{"compound": "the reaction 3 MoO2Cl2(g) + 4 N2H4(g) → Mo(s) + 2 MoOCl3(g) + 4 H2(g) + 4 N2(g) + 4 H2O(g)", "method": "rev-vdW-DF2", "remark": "this method missed its lab check, putting depositions too far uphill", "ZPE-uncorrected reaction energy (electronic energies only) [eV]": -0.17, "Gibbs free energy of reaction at 200 °C and 1 bar partial pressure of each gas [eV]": -6.05, "Gibbs free energy of reaction at 300 °C and 1 bar partial pressure of each gas [eV]": -7.02, "Gibbs free energy of reaction at 400 °C and 1 bar partial pressure of each gas [eV]": -8.02}
{"compound": "reaction 5/2 W(s) + CH3CH2I(g) → 1/2 WI2(s) + 2 WC(s) + 5/2 H2(g)", "method": "optB88-vdW//rev-vdW-DF2", "remark": "not checked against measurements", "ZPE-uncorrected reaction energy (electronic energies only) [eV]": -0.78, "Gibbs free energy of reaction at 200 °C and 1 bar partial pressure of each gas [eV]": -1.81, "Gibbs free energy of reaction at 300 °C and 1 bar partial pressure of each gas [eV]": -1.93, "Gibbs free energy of reaction at 400 °C and 1 bar partial pressure of each gas [eV]": -2.04}
{"compound": "reaction Co(CH2CHCH2)(CO)3(g) + 3/2 HCHO(g) → Co(s) + 3/2 C2H2(g) + 9/2 CO(g) + 5/2 H2(g)", "method": "r²SCAN+rVV10//rev-vdW-DF2", "remark": "this method missed its lab check, putting depositions too far uphill", "ZPE-uncorrected reaction energy (electronic energies only) [eV]": 6.84, "Gibbs free energy of reaction at 200 °C and 1 bar partial pressure of each gas [eV]": 2.15, "Gibbs free energy of reaction at 300 °C and 1 bar partial pressure of each gas [eV]": 1.32, "Gibbs free energy of reaction at 400 °C and 1 bar partial pressure of each gas [eV]": 0.50}
{"compound": "W(C6H6)2(g) + 6 (CH3)2NNH2(g) → W(s) + 6 CH3NCH2(g) + 6 HCN(g) + 6 CH4(g)", "method": "r²SCAN+rVV10//rev-vdW-DF2", "remark": "this method missed its lab check, putting depositions too far uphill", "ZPE-uncorrected reaction energy (electronic energies only) [eV]": 2.83, "Gibbs free energy of reaction at 200 °C and 1 bar partial pressure of each gas [eV]": -7.14, "Gibbs free energy of reaction at 300 °C and 1 bar partial pressure of each gas [eV]": -8.94, "Gibbs free energy of reaction at 400 °C and 1 bar partial pressure of each gas [eV]": -10.75}
{"compound": "the reaction 5 MoOCl4(g) + 13/3 Si3H8(g) → Mo5Si3(s) + 5 SiCl4(g) + 5 SiO(g) + 52/3 H2(g)", "method": "rev-vdW-DF2", "remark": "this method missed its lab check, putting depositions too far uphill", "ZPE-uncorrected reaction energy (electronic energies only) [eV]": -9.60, "Gibbs free energy of reaction at 200 °C and 1 bar partial pressure of each gas [eV]": -19.58, "Gibbs free energy of reaction at 300 °C and 1 bar partial pressure of each gas [eV]": -21.46, "Gibbs free energy of reaction at 400 °C and 1 bar partial pressure of each gas [eV]": -23.34}
{"compound": "reaction Cu(hfac)(cod)(g) + 1/2 [AlI3]2(g) + 10 H2(g) → CuAl(s) + cod(g) + CH3CCH(g) + C2H4(g) + 2 H2O(g) + 6 HF(g) + 3 HI(g)", "system": "cod: 1,5-cyclooctadiene, hfac: hexafluoroacetylacetonate", "method": "rev-vdW-DF2", "remark": "this method missed its lab check, putting depositions too far uphill", "ZPE-uncorrected reaction energy (electronic energies only) [eV]": 0.20, "Gibbs free energy of reaction at 200 °C and 1 bar partial pressure of each gas [eV]": -1.78, "Gibbs free energy of reaction at 300 °C and 1 bar partial pressure of each gas [eV]": -2.39, "Gibbs free energy of reaction at 400 °C and 1 bar partial pressure of each gas [eV]": -2.98}
{"compound": "the reaction Co(CO)4(g) + 6 SiH2Cl2(g) → CoSi2(s) + 4 SiHCl3(g) + 4 CO(g) + 4 H2(g)", "method": "RPBE//rev-vdW-DF2", "remark": "this method missed its lab check, putting depositions too far uphill", "ZPE-uncorrected reaction energy (electronic energies only) [eV]": 0.92, "Gibbs free energy of reaction at 200 °C and 1 bar partial pressure of each gas [eV]": -1.96, "Gibbs free energy of reaction at 300 °C and 1 bar partial pressure of each gas [eV]": -2.49, "Gibbs free energy of reaction at 400 °C and 1 bar partial pressure of each gas [eV]": -3.02}
{"compound": "Pt(CH3)2(CO)2(g) + 2 N2O(g) → Pt(s) + 4 CO(g) + 3 H2(g) + 2 N2(g)", "method": "RPBE//rev-vdW-DF2", "remark": "this method missed its lab check, putting depositions too far uphill", "ZPE-uncorrected reaction energy (electronic energies only) [eV]": -0.77, "Gibbs free energy of reaction at 200 °C and 1 bar partial pressure of each gas [eV]": -5.35, "Gibbs free energy of reaction at 300 °C and 1 bar partial pressure of each gas [eV]": -6.14, "Gibbs free energy of reaction at 400 °C and 1 bar partial pressure of each gas [eV]": -6.93}
{"compound": "reaction Ru(PhEt)(chd)(g) + 35/6 O3(g) → Ru(s) + C6H6(g) + 8 CO2(g) + 9/2 H2(g) + 3/2 H2O(g)", "system": "PhEt: ethylbenzene, chd: 1,3-cyclohexadiene", "method": "r²SCAN+rVV10//rev-vdW-DF2", "remark": "this method missed its lab check, putting depositions too far uphill", "ZPE-uncorrected reaction energy (electronic energies only) [eV]": -44.80, "Gibbs free energy of reaction at 200 °C and 1 bar partial pressure of each gas [eV]": -50.54, "Gibbs free energy of reaction at 300 °C and 1 bar partial pressure of each gas [eV]": -51.61, "Gibbs free energy of reaction at 400 °C and 1 bar partial pressure of each gas [eV]": -52.68}
{"compound": "reaction ScCp3(g) + 1/2 Si2Cl6(g) + 3 H2(g) → ScSi(s) + 3 CpH(g) + 3 HCl(g)", "method": "optB88-vdW//rev-vdW-DF2", "remark": "this method missed its lab check, putting depositions too far uphill", "ZPE-uncorrected reaction energy (electronic energies only) [eV]": 4.05, "Gibbs free energy of reaction at 200 °C and 1 bar partial pressure of each gas [eV]": 2.76, "Gibbs free energy of reaction at 300 °C and 1 bar partial pressure of each gas [eV]": 2.47, "Gibbs free energy of reaction at 400 °C and 1 bar partial pressure of each gas [eV]": 2.20}
{"compound": "reaction HfI4(g) + 2 SiH3N(CH3)2(g) → HfSi2(s) + 2 CH3NCH2(g) + 4 H2(g) + 4 I(g)", "method": "rev-vdW-DF2", "remark": "this method missed its lab check, putting depositions too far uphill", "ZPE-uncorrected reaction energy (electronic energies only) [eV]": 10.31, "Gibbs free energy of reaction at 200 °C and 1 bar partial pressure of each gas [eV]": 6.18, "Gibbs free energy of reaction at 300 °C and 1 bar partial pressure of each gas [eV]": 5.41, "Gibbs free energy of reaction at 400 °C and 1 bar partial pressure of each gas [eV]": 4.64}
{"compound": "the reaction Hf(N(CH3)2)3Cp(g) + 1/2 Si2H6(g) → HfSi(s) + 4 C2H4(g) + 3 HCN(g) + 7/2 H2(g)", "method": "rev-vdW-DF2", "remark": "this method missed its lab check, putting depositions too far uphill", "ZPE-uncorrected reaction energy (electronic energies only) [eV]": 8.07, "Gibbs free energy of reaction at 200 °C and 1 bar partial pressure of each gas [eV]": 0.93, "Gibbs free energy of reaction at 300 °C and 1 bar partial pressure of each gas [eV]": -0.36, "Gibbs free energy of reaction at 400 °C and 1 bar partial pressure of each gas [eV]": -1.65}
{"compound": "the reaction Zr(CH3O)(MeCp)2(CH3)(g) + 2 [AlCl3]2(g) + 5/2 H2(g) → ZrAl3(s) + Al(CH3)Cl2(g) + 2 cyclo[C(CH2)CHCHCHCH](g) + CO(g) + 10 HCl(g)", "method": "RPBE//rev-vdW-DF2", "remark": "this method missed its lab check, putting depositions too far uphill", "ZPE-uncorrected reaction energy (electronic energies only) [eV]": 16.08, "Gibbs free energy of reaction at 200 °C and 1 bar partial pressure of each gas [eV]": 9.36, "Gibbs free energy of reaction at 300 °C and 1 bar partial pressure of each gas [eV]": 8.12, "Gibbs free energy of reaction at 400 °C and 1 bar partial pressure of each gas [eV]": 6.88}
{"compound": "reaction 3/2 ScCp2Cl(g) → Sc(s) + 1/2 ScCl3(g) + 15/2 C2H2(g)", "method": "RPBE//rev-vdW-DF2", "remark": "this method missed its lab check, putting depositions too far uphill", "ZPE-uncorrected reaction energy (electronic energies only) [eV]": 18.10, "Gibbs free energy of reaction at 200 °C and 1 bar partial pressure of each gas [eV]": 12.06, "Gibbs free energy of reaction at 300 °C and 1 bar partial pressure of each gas [eV]": 10.95, "Gibbs free energy of reaction at 400 °C and 1 bar partial pressure of each gas [eV]": 9.83}
{"compound": "reaction 13/3 ScSi(s) + ScCp2Cl(g) → 1/3 ScCl3(s) + 5 ScH2(s) + 13/3 SiC(s) + 17/3 C(s)", "method": "r²SCAN+rVV10//rev-vdW-DF2", "remark": "this method missed its lab check, putting depositions too far uphill", "ZPE-uncorrected reaction energy (electronic energies only) [eV]": -6.31, "Gibbs free energy of reaction at 200 °C and 1 bar partial pressure of each gas [eV]": -5.44, "Gibbs free energy of reaction at 300 °C and 1 bar partial pressure of each gas [eV]": -5.07, "Gibbs free energy of reaction at 400 °C and 1 bar partial pressure of each gas [eV]": -4.70}
{"compound": "the reaction Ir(CH2CHCH2)(CO)3(g) + 1/3 NH3(g) → Ir(s) + 3/2 C2H2(g) + 3 CO(g) + 3/2 H2(g) + 1/6 N2(g)", "method": "r²SCAN+rVV10//rev-vdW-DF2", "remark": "this method missed its lab check, putting depositions too far uphill", "ZPE-uncorrected reaction energy (electronic energies only) [eV]": 6.01, "Gibbs free energy of reaction at 200 °C and 1 bar partial pressure of each gas [eV]": 2.24, "Gibbs free energy of reaction at 300 °C and 1 bar partial pressure of each gas [eV]": 1.57, "Gibbs free energy of reaction at 400 °C and 1 bar partial pressure of each gas [eV]": 0.90}
{"compound": "reaction CoCp2(g) + 2 Si2Cl6(g) + H2(g) → CoSi(s) + 3 SiCl4(g) + 2 CpH(g)", "method": "optB88-vdW//rev-vdW-DF2", "remark": "this method missed its lab check, putting depositions too far uphill", "ZPE-uncorrected reaction energy (electronic energies only) [eV]": -1.50, "Gibbs free energy of reaction at 200 °C and 1 bar partial pressure of each gas [eV]": -1.99, "Gibbs free energy of reaction at 300 °C and 1 bar partial pressure of each gas [eV]": -2.10, "Gibbs free energy of reaction at 400 °C and 1 bar partial pressure of each gas [eV]": -2.21}
{"compound": "reaction Rh(acac)(CO)2(g) + 9/2 chd(g) → Rh(s) + 9/2 C6H6(g) + 4 CO(g) + 2 H2(g) + 3 CH4(g)", "system": "acac: acetylacetonate, chd: 1,3-cyclohexadiene", "method": "optB88-vdW//rev-vdW-DF2", "remark": "this method missed its lab check, putting depositions too far uphill", "ZPE-uncorrected reaction energy (electronic energies only) [eV]": 0.16, "Gibbs free energy of reaction at 200 °C and 1 bar partial pressure of each gas [eV]": -5.76, "Gibbs free energy of reaction at 300 °C and 1 bar partial pressure of each gas [eV]": -6.81, "Gibbs free energy of reaction at 400 °C and 1 bar partial pressure of each gas [eV]": -7.86}
{"compound": "the reaction Ti(N(CH3)2)2Cl2(g) + 1/2 [AlCl3]2(g) + 5/2 H2(g) → TiAl(s) + HN(CH3)2(g) + CH3NCH2(g) + 5 HCl(g)", "method": "rev-vdW-DF2", "remark": "this method missed its lab check, putting depositions too far uphill", "ZPE-uncorrected reaction energy (electronic energies only) [eV]": 7.76, "Gibbs free energy of reaction at 200 °C and 1 bar partial pressure of each gas [eV]": 5.60, "Gibbs free energy of reaction at 300 °C and 1 bar partial pressure of each gas [eV]": 5.17, "Gibbs free energy of reaction at 400 °C and 1 bar partial pressure of each gas [eV]": 4.75}
{"compound": "reaction 2 Ni(CH2CHCH2)Cp(g) + 7 Al(CH3)3(g) + 17/2 H2(g) → Ni2Al3(s) + 2 Al(CH2CHCH2)(CH3)2(g) + 2 AlCp(g) + 17 CH4(g)", "method": "optB88-vdW//rev-vdW-DF2", "remark": "this method missed its lab check, putting depositions too far uphill", "ZPE-uncorrected reaction energy (electronic energies only) [eV]": -13.62, "Gibbs free energy of reaction at 200 °C and 1 bar partial pressure of each gas [eV]": -12.71, "Gibbs free energy of reaction at 300 °C and 1 bar partial pressure of each gas [eV]": -12.82, "Gibbs free energy of reaction at 400 °C and 1 bar partial pressure of each gas [eV]": -12.87}
{"compound": "deposition of TiSi(s) from TiBr4(g) and 3 SiH3CH3(g), releasing 2 SiBr2(g), 3 H2(g) and 3 CH4(g)", "method": "optB88-vdW//rev-vdW-DF2", "remark": "this method missed its lab check, putting depositions too far uphill", "ZPE-uncorrected reaction energy (electronic energies only) [eV]": 2.30, "Gibbs free energy of reaction at 200 °C and 1 bar partial pressure of each gas [eV]": 0.04, "Gibbs free energy of reaction at 300 °C and 1 bar partial pressure of each gas [eV]": -0.42, "Gibbs free energy of reaction at 400 °C and 1 bar partial pressure of each gas [eV]": -0.87}
{"compound": "reaction 3/2 Mo2N(s) + MoCl5(g) → 5/2 MoCl2(s) + 3/2 MoN(s)", "method": "r²SCAN+rVV10//rev-vdW-DF2", "remark": "this method missed its lab check, putting depositions too far uphill", "ZPE-uncorrected reaction energy (electronic energies only) [eV]": -3.51, "Gibbs free energy of reaction at 200 °C and 1 bar partial pressure of each gas [eV]": -2.18, "Gibbs free energy of reaction at 300 °C and 1 bar partial pressure of each gas [eV]": -1.92, "Gibbs free energy of reaction at 400 °C and 1 bar partial pressure of each gas [eV]": -1.67}
{"compound": "reaction Ni(acac)2(g) + SiCl4(g) + 5 H2(g) → NiSi(s) + 2 CH2CHCHCCH2(g) + 4 HCl(g) + 4 H2O(g)", "system": "acac: acetylacetonate", "method": "RPBE//rev-vdW-DF2", "remark": "this method missed its lab check, putting depositions too far uphill", "ZPE-uncorrected reaction energy (electronic energies only) [eV]": 4.05, "Gibbs free energy of reaction at 200 °C and 1 bar partial pressure of each gas [eV]": 1.32, "Gibbs free energy of reaction at 300 °C and 1 bar partial pressure of each gas [eV]": 0.70, "Gibbs free energy of reaction at 400 °C and 1 bar partial pressure of each gas [eV]": 0.10}
{"compound": "reaction of MoBr4(g) with 6 SiH2I2(g) to give MoSi2(s), SiBr4(g), 3 SiI4(g) and 6 H2(g)", "method": "rev-vdW-DF2", "remark": "this method missed its lab check, putting depositions too far uphill", "ZPE-uncorrected reaction energy (electronic energies only) [eV]": -3.97, "Gibbs free energy of reaction at 200 °C and 1 bar partial pressure of each gas [eV]": -4.80, "Gibbs free energy of reaction at 300 °C and 1 bar partial pressure of each gas [eV]": -4.93, "Gibbs free energy of reaction at 400 °C and 1 bar partial pressure of each gas [eV]": -5.08}
{"compound": "reaction Zr(N(CH3)2)4(g) → Zr(s) + 4 CH3NCH2(g) + 2 H2(g)", "method": "rev-vdW-DF2", "remark": "this method missed its lab check, putting depositions too far uphill", "ZPE-uncorrected reaction energy (electronic energies only) [eV]": 6.55, "Gibbs free energy of reaction at 200 °C and 1 bar partial pressure of each gas [eV]": 2.55, "Gibbs free energy of reaction at 300 °C and 1 bar partial pressure of each gas [eV]": 1.85, "Gibbs free energy of reaction at 400 °C and 1 bar partial pressure of each gas [eV]": 1.15}
{"compound": "5 Ti(N(CH3)2)4(g) + 2 Si2Cl6(g) → Ti5Si4(s) + 20 CH3NCH2(g) + 4 H2(g) + 12 HCl(g)", "method": "r²SCAN+rVV10//rev-vdW-DF2", "remark": "this method missed its lab check, putting depositions too far uphill", "ZPE-uncorrected reaction energy (electronic energies only) [eV]": 37.89, "Gibbs free energy of reaction at 200 °C and 1 bar partial pressure of each gas [eV]": 14.75, "Gibbs free energy of reaction at 300 °C and 1 bar partial pressure of each gas [eV]": 10.64, "Gibbs free energy of reaction at 400 °C and 1 bar partial pressure of each gas [eV]": 6.51}
{"compound": "reaction Cu(hfac)(cod)(g) + 11/6 [AlH(CH3)2]3(g) → CuAl2(s) + AlH2(hfac)(g) + 5/2 Al(CH3)3(g) + cod(g) + 7/2 CH4(g)", "system": "cod: 1,5-cyclooctadiene, hfac: hexafluoroacetylacetonate", "method": "RPBE//rev-vdW-DF2", "remark": "this method missed its lab check, putting depositions too far uphill", "ZPE-uncorrected reaction energy (electronic energies only) [eV]": -2.38, "Gibbs free energy of reaction at 200 °C and 1 bar partial pressure of each gas [eV]": -5.65, "Gibbs free energy of reaction at 300 °C and 1 bar partial pressure of each gas [eV]": -6.33, "Gibbs free energy of reaction at 400 °C and 1 bar partial pressure of each gas [eV]": -6.98}
{"compound": "the reaction Ni(CH2CHCH2)Cp(g) + 3 CH3CH2OH(g) → Ni(s) + 8/3 CH3CHCH2(g) + 3 CH3CHO(g)", "method": "rev-vdW-DF2", "remark": "this method missed its lab check, putting depositions too far uphill", "ZPE-uncorrected reaction energy (electronic energies only) [eV]": 0.39, "Gibbs free energy of reaction at 200 °C and 1 bar partial pressure of each gas [eV]": -1.47, "Gibbs free energy of reaction at 300 °C and 1 bar partial pressure of each gas [eV]": -1.80, "Gibbs free energy of reaction at 400 °C and 1 bar partial pressure of each gas [eV]": -2.13}